At the HISS level, a regular Si–Si bond with an extra N near the interface of SiO2 on Si0.5Ge0.5(001) strained to the silicon lattice (1.6 Å into the Si0.5Ge0.5 from interface 1) (remark: one site in one model; a metastable level in HSE06; its rebonding leaves an atom further out short of a bond; the same calculation in HSE06 missed its lab check) shows a transition level above valence band of Si0.5Ge0.5 (0/-1) of 0.43 eV.